DFT results

vdW-DF3-opt2 predicts that YAsV2O8 (space group I-4m2) has a directionally averaged hole effective mass (harmonic mean) of 1.450 m₀.
PET-MAD-S 1.6 (machine-learned potential) gives BaSr3Ni4Si4 (space group I4mm) (at 3 gigapascals) a mean atomic volume of 20.6 Å3/atom.
r²SCAN predicts that Mg2Zn3SSe4 (space group R3m) (under biaxial strain of +0.8% in the (10-10) plane) (remark: without LO-TO splitting) has an ω_max(Γ) of 334 1/cm.
r²SCAN gives LiIO3 (space group P63) (+0.8% biaxial strain in the (0001) plane) (remark: without LO-TO splitting) an ω_max(Γ) of 814 1/cm. In the lab, unstrained LiIO3 (P63) shows a highest zone-centre phonon of 848 cm⁻¹ (single crystal, E1 polar mode, Raman).
SevenNet-l3i5 (machine-learned potential) predicts that K2PBr5 (space group I4mm) has a lowest zone-center optical phonon frequency (negative if imaginary) of 12.19 1/cm.
GGA-PBEsol gives Cd3HgZn2Te6 (space group Cm) (under biaxial strain of +1% in the (100) plane) a calculated electronic band gap of 0.46 eV.
G0W0+BSE gives RbScSe2 (space group P-3m1) a refractive index at λ = 589 nm from the Bethe–Salpeter equation of 2.484.
PET-OMAD-S+D3(BJ) (machine-learned potential) predicts that NaLiSe (space group F-43m) has a longitudinal wave speed c_L in a polycrystal of 4.298 km s⁻¹, a speed of sound (shear waves, polycrystal) of 2.160 km s⁻¹ and a θ_D^el of 261.9 K.